Calculated properties

- In₈Te₄Se₃S [P3m1], Sᵢ (q = 0), 48 atoms/cell: rVV10 theoretical E_gap (HOMO-LUMO) 0.000 eV
- Hg11BiTe12 [C2]: PBEsol theoretical E_gap (HOMO-LUMO) 0.000 eV